DFT results

DFT-r2SCAN gives La7NiPt4 (space group Cm) a lanthanum 5d occupation number per atom of 2.1, a lanthanum 5d band centre (filled states only, Fermi level at zero) of -2.27 eV, a lanthanum 4f occupation number per atom of 0.2, a lanthanum 4f band centre (filled states only, Fermi level at zero) of -2.33 eV, a nickel 3d occupation number per atom of 8.9 and a nickel 3d band centre (filled states only, Fermi level at zero) of -2.17 eV.
DFT-r2SCAN gives Hf1 Ni2 Sc3 (space group Pmc2_1, no. 26) an electronic DOS at the Fermi energy of 0.90 per eV per atom.
r²SCAN+rVV10 shifted to the HSE06 gap predicts that Br5 Fr2 In1 (space group I4mm, no. 107) has a long-wavelength refractive index of 1.77, a high-frequency dielectric constant of 3.13, a 589 nm refractive index of 1.81, an optical birefringence (λ → ∞) of 0.044, a Δn(589 nm) of 0.052 and an Abbe number V_d of 26.
DFT-r2SCAN gives Al2 La1 Pd4 Zn1 (space group R-3m, no. 166) an average La Bader charge of 1.56 e, an average Pd Bader charge of -1.34 e, an average Zn Bader charge of 0.46 e and an average Al Bader charge of 1.66 e.